Computed values

amorphous InGaZnO₄ generated with a cooling rate of 270 K/ps, O atom (bonded to 3 In and 1 Zn; 2.60 Å from the defect) at an O vacancy holding one H (charge +1; as H on metal; the missing O was bonded to 1 In and 2 Zn; nearest metals Zn at 1.8 Å, In at 2.2 Å, Zn at 2.3 Å, In at 2.8 Å and Ga at 3.1 Å)
functional: r²SCAN
remark: such values missed their lab check; a learned potential made the glass; includes a lasting rearrangement of the glass
¹⁷O quadrupole coupling constant (C_Q): 1.88 MHz
asymmetry η_Q of the quadrupole coupling tensor: 0.70